* amorphous InGaZnO₄, O atom (neighbours Ga at 1.82 Å (which has 4 O), Zn at 1.97 Å (4 O), In at 2.12 Å (5 O); 4.28 Å from the defect) at an O vacancy holding one H (charge 0; as H on metal; the missing O was bonded to 1 In, 2 Ga and 1 Zn; nearest metals Ga at 1.8 Å, Zn at 2.1 Å, In at 2.3 Å, Ga at 2.4 Å and In at 3.3 Å): r2SCAN (remark: a learned potential made the glass; it may ionize in a larger cell; this form is never the stable one in HSE06) s-projected atomic spin population (PAW sphere) 0.006 electrons, p-projected spin density integrated over the atomic PAW sphere 0.045 electrons
* the reaction Ir(MeCp)(chd)* → Ir(MeCp)* + chd* on Ir(211) precovered with 1.6 (MeCp) per nm², 1.82 nm² cell, chd: 1,3-cyclohexadiene: harmonic transition-state theory on rev-vdW-DF2 (remark: this method missed its lab check on clean surfaces' barriers; an adsorbate's ring lies on the surface, and has nearly left its metal; may be too fast, as any rise to the separated fragments isn't counted) log10 k_fwd (s⁻¹) at 200 °C 0.5, log10 k_fwd (s⁻¹) at 300 °C 2.8, log10 k_fwd (s⁻¹) at 400 °C 4.5